Computed values

Within r²SCAN, the 237Np Mössbauer effect in InPt2Np2 [P4/mbm] is found to have a δ(Np) relative to NpAl2 of 2 mm/s.

The 237Np Mössbauer effect in ordered Cs1.5Na0.5NpTe3 [C2/m] was studied in r2SCAN+rVV10, where its δ(Np) relative to NpAl2 equals 4 mm/s.

Within r2SCAN+rVV10, the 237Np Mössbauer effect in NpLi8Te6 [R-3] is found to have a δ(Np) relative to NpAl2 of 4 mm/s.

Within r2SCAN+rVV10, the 237Np Mössbauer effect in NpNa2Te3 [C2/m] is found to have a δ(Np) relative to NpAl2 of 7 mm/s.

The 237Np Mössbauer effect in Ga2Np [P6/mmm] was studied in r²SCAN, where its δ(Np) relative to NpAl2 equals 18 mm/s.

Within r²SCAN, the 237Np Mössbauer effect in K3NpO6H2 [Pccn] is found to have a δ(Np) relative to NpAl2 of -79 mm/s, an eQV_zz(Np) of -127.68 mm/s, an electric field gradient (EFG) Vzz at neptunium nuclei of -65.3 ×10²¹ V/m² and a ηQ(Np) of 0.16.

Within r2SCAN+rVV10, the 237Np Mössbauer effect in Np3ScRb4S8 [R-3m] is found to have a δ(Np) relative to NpAl2 of 21 mm/s.

Within r²SCAN, the 237Np Mössbauer effect in NpCrCaO6 [P-31c] is found to have a δ(Np) relative to NpAl2 of -79 mm/s.

Within r2SCAN+rVV10, the 237Np Mössbauer spectrum of CsLiNpSe3 [Cmcm] is found to have a δ(Np) relative to NpAl2 of 0.00 mm/s.

Within r2SCAN+rVV10, the 237Np Mössbauer spectrum of Cu2NpBr6 [P21/c] is found to have a δ(Np) relative to NpAl2 of 2 mm/s.

The 237Np Mössbauer effect in NpCuSr2S5 [Cmc21] was studied in r²SCAN, where its δ(Np) relative to NpAl2 equals -11 mm/s.

Within r²SCAN, the 237Np Mössbauer effect in NpRb2Si3O9 [P63/m] is found to have a δ(Np) relative to NpAl2 of -9 mm/s.

The 237Np Mössbauer effect in NpMnRbS4 [P21/m] was studied in r2SCAN+rVV10, where its δ(Np) relative to NpAl2 equals 7 mm/s.

Within r2SCAN+rVV10, the 237Np Mössbauer effect in NpY3K4S8 [R-3m] is found to have a δ(Np) relative to NpAl2 of 20 mm/s.

The 237Np Mössbauer effect in Np2MgCs2Se6 [C2/m] was studied in r2SCAN+rVV10, where its δ(Np) relative to NpAl2 equals 0.00 mm/s.

The 237Np Mössbauer effect in NpFeRbN3 [P-1] was studied in r²SCAN, where its δ(Np) relative to NpAl2 equals -24 mm/s.

The 237Np Mössbauer effect in NpInLi2O6 [R3] was studied in r²SCAN, where its δ(Np) relative to NpAl2 equals -83 mm/s, its eQV_zz(Np) equals -11.12 mm/s, its electric field gradient (EFG) Vzz at neptunium nuclei equals -5.68 ×10²¹ V/m² and its ηQ(Np) equals 0.00.

Within r²SCAN, the 237Np Mössbauer spectrum of NpAs [Fm-3m] is found to have a δ(Np) relative to NpAl2 of 17 mm/s.

Within r2SCAN+rVV10, the 237Np Mössbauer effect in Np2AgNa3Te6 [C2/m] is found to have a δ(Np) relative to NpAl2 of 4 mm/s.

The 237Np Mössbauer effect in NpH2Br [R-3m] was studied in r2SCAN+rVV10, where its δ(Np) relative to NpAl2 equals 22 mm/s.

Within r2SCAN+rVV10, the 237Np Mössbauer effect in NpPd2Rb2Se4 [C2/m] is found to have a δ(Np) relative to NpAl2 of 6 mm/s.

Within r²SCAN, the 237Np Mössbauer spectrum of Np2Tc3Ge4 [P21/c] is found to have a δ(Np) relative to NpAl2 of 7 mm/s.

Within r²SCAN, the 237Np Mössbauer effect in NpLiCs2I6 [R-3m] is found to have a δ(Np) relative to NpAl2 of 27 mm/s.

Within r2SCAN+rVV10, the 237Np Mössbauer effect in PuNpTl2S4 [P2/m] is found to have a δ(Np) relative to NpAl2 of 19 mm/s.

Within r²SCAN, the 237Np Mössbauer spectrum of Pb2AuNpO8 [C2/m] is found to have a δ(Np) relative to NpAl2 of -58 mm/s.

Within r2SCAN+rVV10, the 237Np Mössbauer spectrum of Rb3YNp2S6 [C2/m] is found to have a δ(Np) relative to NpAl2 of 22 mm/s.

Within r²SCAN, the 237Np Mössbauer effect in Np2CoNaS4 [Cmcm] is found to have a δ(Np) relative to NpAl2 of 21 mm/s.

Within r²SCAN, the 237Np Mössbauer effect in NpLaBa2O6 [P21/c] is found to have a δ(Np) relative to NpAl2 of -38 mm/s.

Within r2SCAN+rVV10, the 237Np Mössbauer effect in NpCr2Rb3Se6 [C2/m] is found to have a δ(Np) relative to NpAl2 of 15 mm/s.

Within r2SCAN+rVV10, the 237Np Mössbauer spectrum of MnNpSn2S5 [Cmc21] is found to have a δ(Np) relative to NpAl2 of -3 mm/s.

Within r2SCAN+rVV10, the 237Np Mössbauer effect in Np3CaCs3S8 [R-3m] is found to have a δ(Np) relative to NpAl2 of 5 mm/s.

The 237Np Mössbauer effect in NpTlF5 [Immm] was studied in r²SCAN, where its δ(Np) relative to NpAl2 equals -4 mm/s.